First-principles data

Q: What does DFT-r2SCAN give for Ni6Sb in R-3m?
A: The calculated SOC-corrected band gap is 0.00 eV.

Task: estimate the DFT-r2SCAN result for hexagonal ScVN2 in P63/mmc, hexagonal.
Answer: electric field gradient (EFG) V_zz at scandium nuclei -0.76 ×10²¹ V/m², asymmetry parameter η of the Sc EFG tensor 0.00, size of the Sc NMR quadrupolar coupling C_Q 4.07 MHz, highest-frequency Sc NQR line 0.871 MHz, electric field gradient (EFG) V_zz at vanadium nuclei -1.45 ×10²¹ V/m² and asymmetry parameter η of the V EFG tensor 0.00

Task: estimate the DFT-r2SCAN result for tetragonal ScCuSb2 in P4/nmm, tetragonal.
Answer: shortest Cu–Sb distance 2.64 Å, d_NN(Sb–Sb) 2.96 Å and shortest Sc–Sb distance 3.08 Å

Q: What does DFT-r2SCAN give for tetragonal Mg2Ir5AlB2 in P4/mbm, tetragonal?
A: The number of 5d electrons per iridium atom in filled states is 8.1, the centre of gravity of the occupied Ir 5d states with respect to the Fermi energy is -3.15 eV, the number of 3p electrons per aluminum atom in filled states is 2.4, the centre of gravity of the occupied Al 3p states with respect to the Fermi energy is -4.16 eV, the number of 2p electrons per boron atom in filled states is 2.6 and the centre of gravity of the occupied B 2p states with respect to the Fermi energy is -5.24 eV.